Computed values

HSE gives O-vacancy defect near the interface of an amorphous SiO2 film on amorphous InGaZnO4 (model #2) (2.1 Å into the amorphous InGaZnO4 from interface 2, at a site bonded to 1 Ga + 2 In + 1 Zn) (remark: one site in one model; one charge is only metastable; not converged with the cell's size; a charge may be bound only by the small cell; a lower structure may be missing; this method missed its lab check; includes rebonding) a vertical charge transition level above the VBM of amorphous InGaZnO4 (charge +1 → +2) of 2.06 eV, a lattice relaxation energy following the vertical +1 → +2 transition of 2.16 eV and a configuration-coordinate difference ΔQ between the +2 and +1 charge states of 18.7 amu^½ Å.